- Al2AsP (space group P-4m2, no. 115), -1% uniaxial strain along [110]: PBE+D3(BJ) theoretical direct band gap 1.462 eV
- zinc-blende AlP (space group F-43m), -1% biaxial strain in the (110) plane: GW (G0W0@PBE) theoretical direct band gap 3.995 eV [experiment: unstrained AlP (F-43m): smallest direct gap 3.6 eV (298 K, at zone centre)]
- Ge3Si2Sn (space group Imm2, no. 44), +2.4% biaxial strain in the (001) plane: RPBE (remark: doubtful: the gap is so narrow that the bands may be crossed or inverted) theoretical direct band gap 0.122 eV
- ScInGa2O6 (space group Cm), +1% biaxial strain in the (001) plane: PBE theoretical direct band gap 1.783 eV